Simulation summary

r2SCAN+rVV10 run on Na2MgSnTe4 (I-42m) (remark: without LO-TO splitting) finished: highest zone-center phonon = 259 cm-1
r2SCAN run on rock-salt NbC (Fm-3m) finished: magnetic moment = 0.00 μB/atom
HSE06 run on Sr2Mg2CuP3 (P63/mmc) finished: calculated band gap = 1.21 eV
PBEsol run on half-Heusler ZrNiBi finished: phonon-limited resistivity at 300 K along the best direction = 50.42 μΩ cm, ratio of the highest to the lowest resistivity by direction = 1.00, phonon-limited resistivity at 77 K by Ziman's formula = 9.86 μΩ cm, rise of the phonon-limited resistivity with temperature at 300 K = 0.35 % per K, Drude lifetime of the electrons at 300 K = 5.6 fs, plasma energy in PBEsol = 4.18 eV
an independent-particle absorption spectrum (r2SCAN+rVV10, shifted to HSE06's gap) run on monoclinic Cd2Cl5(CN) (#8) finished: birefringence at 589 nm = 0.600, refractive index at 589 nm = 1.84, calculated height of the onset of absorption above the band gap = 0.53 eV
PBEsol run on orthorhombic barium thiocyanate (Ba(SCN)2) (#58) finished: magnetic moment = 0.00 μB/atom
isotropic Eliashberg theory in PBEsol run on trigonal PdTeSe (#164) finished: superconducting temperature by isotropic Eliashberg theory = 0.8 K
r2SCAN+rVV10 run on cubic ZrPb (#225) finished: volume = 25.8 Å³/atom